Ge2SnSiO8 (space group P1) by r2SCAN (remark: doubtful: it includes the strain energy of another functional's geometry) -> formation energy referenced to the C2 phases of GeSiO4 and GeSnO4 -4.531 meV/atom